{"compound": "wurtzite lithium chloride", "method": "strained cells' stresses (r²SCAN+rVV10)", "longitudinal (P-wave) modulus fed into AMSET [GPa]": 40}
{"compound": "CaRh2O4", "space_group": "Pnma", "method": "strained cells' stresses (r²SCAN)", "longitudinal (P-wave) modulus fed into AMSET [GPa]": 320}
{"compound": "triclinic Se3SnTl", "space_group": "No. 2", "method": "strained cells' stresses (r²SCAN+rVV10)", "longitudinal (P-wave) modulus fed into AMSET [GPa]": 35}
{"compound": "monoclinic CdCu2GeS2Se2", "space_group": "No. 5", "method": "strained cells' stresses (r²SCAN)", "longitudinal (P-wave) modulus fed into AMSET [GPa]": 107}
{"compound": "orthorhombic Cd2MgSe3", "space_group": "No. 36", "system": "temperature: 600, bands: hse06, carriers: electrons, doping: 19", "method": "strained cells' stresses (r²SCAN+rVV10)", "longitudinal (P-wave) modulus fed into AMSET [GPa]": 72}
{"compound": "In2Ge2O7", "space_group": "Fd-3m", "method": "strained cells' stresses (r²SCAN)", "longitudinal (P-wave) modulus fed into AMSET [GPa]": 359}
{"compound": "chalcopyrite copper aluminum diselenide", "space_group": "No. 122", "method": "strained cells' stresses (r²SCAN)", "longitudinal (P-wave) modulus fed into AMSET [GPa]": 114}
{"compound": "wurtzstannite copper cadmium germanium sulfide", "method": "strained cells' stresses (r²SCAN)", "longitudinal (P-wave) modulus fed into AMSET [GPa]": 116}
{"compound": "AgBi2Se3Cl", "space_group": "C2/m", "system": "temperature: 900, bands: hse06, carriers: electrons, doping: 19", "method": "strained cells' stresses (r²SCAN+rVV10)", "longitudinal (P-wave) modulus fed into AMSET [GPa]": 55}
{"compound": "monoclinic Ga2P4Sr3", "space_group": "No. 15", "method": "strained cells' stresses (r²SCAN+U)", "longitudinal (P-wave) modulus fed into AMSET [GPa]": 96}
{"compound": "wurtzite cadmium sulfide", "space_group": "No. 186", "method": "strained cells' stresses (r²SCAN+rVV10)", "longitudinal (P-wave) modulus fed into AMSET [GPa]": 84}
{"compound": "rhombohedral scandium oxide (Sc2O3)", "space_group": "No. 167", "method": "strained cells' stresses (r²SCAN)", "longitudinal (P-wave) modulus fed into AMSET [GPa]": 308}
{"compound": "rhombohedral Ru2S3Se", "space_group": "No. 148", "system": "temperature: 600, bands: hse06, carriers: electrons, doping: 19", "method": "strained cells' stresses (r²SCAN+rVV10)", "longitudinal (P-wave) modulus fed into AMSET [GPa]": 341}
{"compound": "sulvanite-type copper tantalum selenide", "method": "strained cells' stresses (r²SCAN+rVV10)", "longitudinal (P-wave) modulus fed into AMSET [GPa]": 76}
{"compound": "monoclinic Pb2Te3", "space_group": "No. 15", "method": "strained cells' stresses (r²SCAN+rVV10)", "longitudinal (P-wave) modulus fed into AMSET [GPa]": 49}
{"compound": "orthorhombic Cu2MgS4Si", "space_group": "No. 31", "method": "strained cells' stresses (r²SCAN+rVV10)", "longitudinal (P-wave) modulus fed into AMSET [GPa]": 126}